Calculated properties

Task: estimate the r2SCAN on r2SCAN+rVV10 geometries result for a Ga atom (bonded to 3 N) of gaseous tris(diethylamido)gallium (Ga(NEt2)3) (isolated-molecule calculation).
Answer: Bader charge of Ga (ground state) 1.57 e and Bader charge of Ga (with the core hole, counting its charge) 1.82 e

Task: estimate the optB88-vdW//r2SCAN+rVV10 result for a full inhibitor layer of aniline (bound by aniline + OH* → C6H6N* + H2O) on hydroxylated wurtzite ZnO(0001), with 5.6 bridging OH per nm² (1.44 nm² cell, 4.9 molecules per nm²) (remark: r2SCAN+rVV10 missed its lab check on layers' densities and losses; the full layer is unfavourable at 200 °C and 100 Pa).
Answer: mean reaction energy per molecule -0.03 eV and reaction energy of putting back the most weakly held molecule 0.36 eV

Task: estimate the ωB97M-V//ωB97X-D3(BJ) result for the gas-phase ion-pair formation e⁻ + PtCl2(CO)2 → PtCl2(CO)⁻ + CO⁺ + e⁻ (remark: not checked against measurements).
Answer: thermochemical threshold energy at 0 K 12.76 eV

Task: estimate the optB88-vdW//rev-vdW-DF2 result for the decomposition of surface-bound CCHCHCHC to surface-bound CHCHC and CHC on silicon-terminated Mo$_{3}$Si(110) (remark: not checked against measurements).
Answer: reaction energy (each species adsorbed separately) 0.03 eV

Q: What does DD-RSH-CAM give for a substitutional boron impurity at the barium site in tetragonal barium titanium oxide (remark: the perfect host is probably unstable at 0 K)?
A: The distance from the B atom to its nearest neighbour, O (charge +1) is 1.37 Å, the displacement of the B atom from the lattice site (charge +1) is 1.73 Å, the distance from the B atom to its nearest neighbour, O (charge 0) is 1.37 Å and the displacement of the B atom from the lattice site (charge 0) is 1.72 Å.

Q: What does HSE06 on r2SCAN geometries give for a Zn atom (neighbours O at 1.92, 1.97 and 2.00 Å; nearest metal Zn at 2.91 Å; 2.0 Å from the defect) at an O vacancy (charge +1; the missing O was bonded to 4 Zn; nearest metals Zn at 1.5 Å, Zn at 2.0 Å, Zn at 2.0 Å, Zn at 2.9 Å and Zn at 3.5 Å) in gallium zinc oxide (amorphous, 1 Ga per 5 Zn) (remark: a learned potential made the glass; this form is never the stable one in HSE06)?
A: The net s spin on the atom (in its PAW sphere) is 0.040 electrons, the net p spin on the atom (in its PAW sphere) is 0.046 electrons and the net d spin on the atom (in its PAW sphere) is 0.007 electrons.

Task: estimate the rev-vdW-DF2//r2SCAN+rVV10 result for the reaction N-H* + ZrCl4 → N-ZrCl3* + HCl on amorphous Si3N4 with 4.3 NH2 and 4.3 NH per nm² (1.16 nm² cell) (remark: not checked against measurements; its edge-sharing tetrahedra may be unusually reactive; one patch of a glass that a learned potential made; the slab has a lower form).
Answer: reaction energy (from the separated reactants to the adsorbed products) -0.79 eV, reaction energy (from the separated reactants to the separated products) -0.38 eV and desorption energy of the gaseous product 0.42 eV

Q: What does r2SCAN+rVV10 give for Se_Pd in free-standing monolayer penta-PdSe$_{2}$?
A: The most stable charge with Fermi level in mid gap is 0.00 e.